Computed values

## gas-phase reaction [RhCl(cod)]2 → 2 RhCl(cod), cod: 1,5-cyclooctadiene
a collision-limit estimate on r²SCAN-D4//PBE0-D3(BJ) results
remark: not checked against measurements
upper-limit estimate of log10(k∞ / s⁻¹) at T = 200 °C: -4.6
upper-limit estimate of log10(k∞ / s⁻¹) at T = 300 °C: -0.2
upper-limit estimate of log10(k∞ / s⁻¹) at T = 400 °C: 2.9

## gas-phase reaction cyclo[C(CH3)(SiH3)CHCHCHCH] → cyclo[C(CH2)CHCHCHCH] + SiH4
transition-state theory on ωB97M(2)//PBE0-D3(BJ) with Lindemann falloff results
remark: the same calculation in ωB97M-V missed its lab check on main-group rates
log10 k (s⁻¹) at 300 °C in 100 Pa N₂: -14.4

## cyclo[CCCHCHCH]/PtSi(011), Si-terminated (axes b < a < c)
rev-vdW-DF2 results
shortest interfacial C–Si bond, adsorbate C to surface Si: 1.83 Å
d_max(C-C) within the adsorbate: 1.52 Å
intramolecular C–H bond length of the adsorbed species: 1.09 Å

## Cl/Si(100)-(2×1) (two Cl per dimer, one on each atom), one impact of a neutral 35 eV Ar atom, incident along the normal, aimed at a point 0.1 Å from the highest atom, which is Cl, on a line that passes 0.10 Å from Cl 1.9 Å above the top and 0.67 Å from Si at the top, slab at 0 K
r2SCAN results
remark: not checked against measurements; one trajectory, not a mean
ΔE from the pre-impact slab and free projectile to the relaxed slab and everything that left it, at rest: 9.08 eV

## a-InGaZnO (In:Ga:Zn = 1:3:2), O atom (bonded to 1 In and 2 Ga at 1.84 to 2.13 Å), defect-free, quenched sample 4
r2SCAN results
remark: such values missed their lab check; a learned potential made the glass
¹⁷O NMR quadrupolar coupling parameter C_Q: 5.28 MHz
EFG tensor asymmetry: 0.13

## alpha-quartz SiO₂, N_O-Cuᵢ complex, charge +1, spin 1/2, about C1 symmetry, nucleus: Si with 3 O at 1.60 to 1.64 Å and 1 N at 1.68 Å, 2.77 Å from the atom with the most spin, mean of 2 alike
DD-PBE0 on HSE06 geometries results
remark: the isotropic part lacks core polarization
isotropic ²⁹Si hyperfine parameter A_iso: 8.69 MHz
axial spin-dipolar term b of the ²⁹Si A-tensor (A∥ = a_iso + 2b): -0.74 MHz

## a-Al₂O₃ slab with 7.2 surface OH per nm², inhibitor layer of hexafluoroacetylacetone (enol) (bound by Hhfac + OH* → C5HO2F6* + H2O), 1.11 nm² cell
rev-vdW-DF2//r²SCAN+rVV10 results
remark: r2SCAN+rVV10 missed its lab check on layers' densities and losses; one patch of a glass that a learned potential made; the slab has a lower form
saturation coverage, until sites run out or further molecules gain over 1.0 eV less than the first: 1.8 molecules per nm²

## In(NMe2)3 adsorbed on bare β-Ga2O3(010), coverage 0.73 per nm², intact
r²SCAN+rVV10 results
remark: not checked against measurements; counts from the monomer, though the vapour can be largely dimers; the surface is metastable, as it has a lower form
binding energy to the surface (negative if bound): -6.06 eV

## gas-phase reaction HfPh4 → HfPh3 + Ph
ωB97M-V//PBE0-D3(BJ) results
remark: not checked against measurements
bond dissociation enthalpy, ΔH_298: 386.8 kJ mol⁻¹
reaction free energy at 298 K and 1 bar: 330 kJ mol⁻¹
reaction free energy at 500 K and 1 bar: 288 kJ mol⁻¹
reaction free energy at 700 K and 1 bar: 247 kJ mol⁻¹

## added chlorine atom in amorphous Ti₄₂Si₈N₅₀, mean over cells, at the highest saddle of the easiest endless path
r2SCAN results
remark: a learned potential made the glass
distance from Cl to the nearest host atom: 2.16 Å
coordination number of Cl: 4.7

## TiSi₂ [Fddd], point defect Pᵢ, with a the shortest axis and c the longest
r2SCAN results
remark: a host atom left its site as it relaxed
point-defect relaxation volume from a 192-site supercell calculation: 16.6 Å^3
shortest defect–Si distance: 2.20 Å
Bader charge on the P point-defect atom: -1.45 e

## adsorbed CHC on Al/Co-terminated CoAl(110)
rev-vdW-DF2 results
remark: this method missed its lab check
formation energy ΔEf with respect to gaseous CH₄ and H₂: 2.43 eV

## gaseous Ru(allyl)Cl(CO), name: (allyl)(carbonyl)chlororuthenium
ωB97X-D3(BJ) results
Ru partial atomic charge (Hirshfeld): 0.39 e
sum of Hirshfeld atomic charges over the allyl ligand: -0.03 e
Cl partial atomic charge (Hirshfeld): -0.30 e
CO ligand charge (Hirshfeld): -0.06 e

## transition state of the gas-phase reaction Ru(tmm)(CO)2 + SiH3NHSiH3 → RuH(N(SiH3)2)(tmm)(CO)2, triplet path; second reactant: a molecular model of an imide bridge; surface modeled: silicon nitride; tmm: trimethylenemethane
ωB97X-D3(BJ) results
imaginary frequency magnitude: 1024 1/cm
sum of Hirshfeld charges on the atoms of the first reactant: 0.16 e
net unpaired spin population on the atoms from the first reactant: 1.52

## interstitial hydrogen in low-density amorphous InGaZnO₄ (4.75 g/cm³), 168-atom sample no. 8
HISS results
remark: a learned potential made the glass; not checked against measurements
(+1/-1) CTL below the CBM (minimum-energy site for each charge, hydridic H only at -1): -0.47 eV
E_CBM − ε(+1/-1), each charge state in its own ground-state site: -0.08 eV

## unsupported (111) nanosheet comprising 5 cationic layers of orthorhombic Pca21-Hf₀.₅Zr₀.₅O₂, polar axis c, Hf and Zr in alternate planes, with 1 × (O replaced by 2 F) on each face per 45 Å² cell
r²SCAN+rVV10 results
remark: not checked against measurements
energy of the parent bulk crystal relative to the bulk monoclinic (P21/c) phase: 38.7 meV per cation
vacuum level difference between the polar faces (positive minus negative): -1.49 eV
IP − IP_bare (each from the bulk valence band edge and averaged over both faces): 0.87 eV

## reaction Hf(N(CH3)2)* → Hf(CH3NCH2)* + H* on Hf/N-terminated HfN(100)
harmonic transition-state theory on optB88-vdW//rev-vdW-DF2 results
remark: the same calculation in rev-vdW-DF2 missed its lab check on barriers; the program warned about an electronic state; the barrier may be too low, as DFT didn't follow the whole path
log10 of the forward rate coefficient in s⁻¹ at 200 °C: 7.9
log10 of the forward rate coefficient in s⁻¹ at 300 °C: 8.8
log10 of the forward rate coefficient in s⁻¹ at 400 °C: 9.4
base-10 logarithm of the per-site reverse rate constant in s⁻¹ at 300 °C and unit coverages: 5.7

## gas-phase dissociative ionization e⁻ + Rh(CO)(PMe3) → Rh(CO)⁺ + PMe3 + 2 e⁻
B2GP-PLYP-D3(BJ)//ωB97X-D3(BJ) results
remark: not checked against measurements
thermochemical threshold Eth(0 K): 9.96 eV

## molecule of O₂ occupying an interstice in an amorphous oxide of Ga and Zn in the atomic ratio 1:1, at a site beside a void where it rests at charge 0 as a triplet O2 molecule, with O bonded to no metal, and O bonded to no metal, Fermi level at the conduction band minimum, against O2 gas
DD-PBE0 results
remark: a learned potential made the glass; not checked against measurements, and a related check on crystals missed; without dispersion; one site in one model
E^f (q = 0): 1.11 eV
E^f (q = -1): -0.07 eV

## individual Fe atom on a free-standing 1H-WS₂ membrane with a defect cut from its upper face by removing one W and three S atoms bonded to it, where it lands from above
r²SCAN+rVV10 results
remark: this method missed its lab check
atom height above the monolayer mid-plane: -0.22 Å

## amorphous Si3N4 with 4.3 NH2 and 4.3 NH per nm², reaction N-H* + TiBr4 → N-TiBr3* + HBr, 1.16 nm² cell, gas at 10 Pa
transition-state theory on r²SCAN+rVV10 results
remark: this method missed its lab check on sticking probabilities; includes a surface proton's move; its edge-sharing tetrahedra may be unusually reactive; one patch of a glass that a learned potential made; the saddle may be that of another motion; the slab has a lower form
Arrhenius Ea of the reaction from the adsorbed state at 250 °C: 1.16 eV
log10 of the first-order pre-exponential factor for reaction of the adsorbed species in s⁻¹ at 250 °C: 13.0
base-10 logarithm of the unimolecular rate constant from the adsorbed state in s⁻¹ at 250 °C: 1.9

## a-InGaZnO (In:Ga:Zn = 10:1:1), O atom (bonded to 4 In at 2.09 to 2.28 Å), defect-free, quenched sample 1
LAK on r²SCAN geometries results
remark: such values missed their lab check; a learned potential made the glass
¹⁷O NMR quadrupolar coupling parameter C_Q: -2.49 MHz

## AlN, point defect O_N, charge 0, spin 1/2, about Cs symmetry, nucleus: Al with 3 N at 1.88 to 1.94 Å and 1 O at 2.03 Å, with the most spin, mean of 2 alike
DD-PBE0 on HSE06 geometries results
remark: this charge is never the stable one; the isotropic part lacks core polarization
isotropic component of the aluminum-27 hyperfine interaction: 201 MHz
²⁷Al dipolar hyperfine coupling b (A∥ = a_iso + 2b): 16.6 MHz

## tetragonal (P42/nmc) ZrO2 with Si on 6.25% of the cation sites, clamped to the polar phase's (111) plane at +1% biaxial strain, in its own lowest orientation, one quasi-random Zr30Si2O64 cell
r2SCAN results
remark: not checked against measurements; the tetragonal cell is distorted, and is tetragonal only on average
shortest cell edge in the pseudocubic setting: 5.071 Å
intermediate axis length of the pseudocubic unit cell: 5.127 Å
max(apc, bpc, cpc): 5.236 Å

## Al(CH₃CH(CH₂)CH₃)3Cl on Al/Ni-terminated NiAl(110)
rev-vdW-DF2 results
net Bader charge of the adsorbate: -0.84 e
ΔWF on adsorption, 1.64 nm² per adsorbate: -0.39 eV
ω_max of the adsorbate (harmonic): 3008 1/cm

## the gas-phase reaction Sc(Me-amd)Cp2 → Sc(Me-amd)Cp + Cp, Me-amd: N,N'-dimethylacetamidinate
a collision-limit estimate on ωB97M(2)//PBE0-D3(BJ) with Lindemann falloff results
remark: not checked against measurements
decadic logarithm of the maximum rate coefficient in s⁻¹ at 300 °C in 100 Pa of N₂: -17.3

## (001) face of bare monoclinic WO₃, ordered monolayer of the thiol C11H24S (R-SH → RS* + H*, R = undecyl, H* on a surface anion), 3.69 molecules per nm², 2 per cell
rev-vdW-DF2 results
remark: protons moved, so the layer isn't quite the equation's product
number of gauche defects in the tails: 0 per cell
average number of molecule–surface bonds: 1 per molecule
average S–W bond length (molecule–surface): 2.86 Å

## MgO, point defect As_Mg, charge +1, no free-carrier scattering
PBEsol (partly with r²SCAN force constants) + T-matrix and Boltzmann transport results
remark: the same calculation in r2SCAN missed its lab check on dopants that give free carriers; the defect's scattering is probably a little low
critical defect density nc for a 10% loss of lattice thermal conductivity (LTC) at 300 K: 3.6e+19 cm^-3
critical defect density nc for a 50% loss of lattice thermal conductivity (LTC) at 300 K: 5.5e+20 cm^-3

## dissociation of adsorbed CH₄ into adsorbed CH₃ and H on Ru(101̄5)
harmonic transition-state theory on rev-vdW-DF2 results
remark: this method missed its lab check on barriers
log10 of the forward rate coefficient in s⁻¹ at 200 °C: 7.9
log10 of the forward rate coefficient in s⁻¹ at 300 °C: 8.6
log10 of the forward rate coefficient in s⁻¹ at 400 °C: 9.1
base-10 logarithm of the per-site reverse rate constant in s⁻¹ at 300 °C and unit coverages: 4.3
base-10 logarithm of the reactive sticking coefficient at 300 °C: -2.7

## acetic acid adsorbed on hydroxylated monoclinic HfO2(001), with 7.6 bridging OH per nm², coverage 0.95 per nm², reacted: split into C2H3O2 (on Hf) and H (on O), 1 O-H bond opened
r²SCAN+rVV10 results
remark: not checked against measurements; other products may be lower
reactive adsorption energy from the gas (negative if exothermic): -1.72 eV

## gaseous Ti(SH), name: (sulfanyl)titanium
binary-encounter-Bethe (BEB) theory on Hartree-Fock orbitals with an ωB97M-V threshold results
remark: not checked against measurements; its ionization threshold is unsure; Hartree-Fock's electronic state may differ from DFT's
maximum total electron-impact ionization cross section: 9.04 Å²
electron kinetic energy at the ionisation cross-section peak (E_peak): 54 eV

## Cu(111) with Ga in a quarter of its top layer
PBEsol results
remark: the added element's arrangement is assumed
E_vac − EF: 4.81 eV